First-principles data

DD-RSH-CAM predicts that Cs2POF5 (space group #107) has a calculated minimum direct band gap of 10.21 eV.

HSE06 hybrid DFT predicts that TaBa2CsO5 (space group #71) (in the RbBa2TaO5 lattice) has a calculated minimum direct band gap of 4.711 eV.